Within r2SCAN+rVV10, AuF6H (No. 5) is found to have a mean electron effective mass of 4.50 electron masses.
PrTa3O9 (P21/m) was studied in r²SCAN, where its mean electron effective mass equals 0.94 electron masses.
magnesium indium telluride (No. 111) was studied in r2SCAN+rVV10, where its mean electron effective mass equals 0.18 electron masses.
C12H16CaK2N12O16 (No. 12) was studied in r2SCAN+rVV10, where its mean electron effective mass equals 3.50 electron masses.
AlCsP2S6Te (No. 5) was studied in r2SCAN+rVV10, where its mean electron effective mass equals 1.60 electron masses.
O13S4Sr (No. 15) was studied in r²SCAN, where its mean electron effective mass equals 0.83 electron masses.
C12H16Br2 (No. 14) was studied in r2SCAN+rVV10, where its mean electron effective mass equals 0.83 electron masses.
Cl3Cs2O3Re (No. 62) was studied in r2SCAN+rVV10, where its mean electron effective mass equals 9.40 electron masses.